Simulation summary

Compound, Symmetry, Theory, Largest atom-resolved magnetic moment [μ_B], μ_0M_s [T], abs((N_↑ − N_↓)/(N_↑ + N_↓)) at EF [%], Energy by which FM order is favored over the best competing order [meV per magnetic atom]
Ba3Zn2Ga4, P-62m, r2SCAN meta-GGA, 0.06, 0.01, 29, 6